Calculated properties

Task: estimate the PBE+D3(BJ) result for I substituting for Se (site 2 of 6) in WMoSe3Te (P3m1) (1 in 18).
Answer: unit cell dimension a 3.337 angstrom, lattice parameter c 26.14 angstrom, mean distance between the dopant and its 3 nearest neighbours 2.786 angstrom and change in average atomic volume 1.332 %

Task: estimate the LDA result for a neutral silicon-site vacancy (site 2 of 5) in monoclinic Ge3Si5 (Cm, no. 8) (32-atom cell).
Answer: calculated energy gap between occupied and unoccupied states 0.000 eV

Task: estimate the PBEsol result for bismuth incorporated on the germanium sublattice (next to 1 Ge and 3 Sn) in rhombohedral SnGe3 (R3m, no. 160) (1 in 21).
Answer: electronic density of states near the Fermi level (within about 0.4 eV) 0.151 states/eV per atom

Q: What does PBE give for the (11-20) trigonal Mg2PCl surface (P3m1, no. 156) (4.0 Å film)?
A: The surface formation energy is 0.5 J/m2.

Q: What does LDA give for neutral niobium on the tantalum site in hexagonal TaNbN2 (P-6m2, no. 187) (36-atom cell, from the pure elements) (remark: doubtful: it includes the strain energy of another functional's geometry)?
A: The E_form is 0.0 eV.

Q: What does LDA give for the (100) surface of YAl4N5 (C2/m) (8.7 Å film)?
A: The electron work function is 5.1 eV.

Task: estimate the PBE result for the (11-20) rhombohedral GaAlNP surface (R3m, no. 160) (5.3 Å film).
Answer: surface formation energy 0.7 J/m2

Task: estimate the PBEsol result for a neutral niobium-site vacancy in trigonal Ta2NbC3 (P-3m1, no. 164) (24-atom cell).
Answer: average outward breathing displacement of the defect's nearest neighbours 0.026 angstrom and maximum host-atom displacement 0.105 angstrom

Task: estimate the PBEsol result for the (11-20) rhombohedral ZrTaC2 surface (R-3m, no. 166) (8.0 Å film).
Answer: electronic density of states near the Fermi level (within about 0.2 eV) 0.294 states/eV per atom

Q: What does r2SCAN give for the (0001) rhombohedral ScInO3 surface (R-3, no. 148) (4.8 Å film)?
A: The surface formation energy is 1.4 J/m2.

Q: What does PET-OMat-S+D3(BJ) (machine-learned potential) give for neutral indium on the gallium site in rhombohedral InGaS3 (R32, no. 155) (30-atom cell, from the pure elements)?
A: The E_form is -0.1 eV.

Task: estimate the LDA result for monoclinic TiIrBr6 (C2/c, no. 15) (remark: doubtful: it includes the strain energy of another functional's geometry).
Answer: ΔHf -1.1 eV atom⁻¹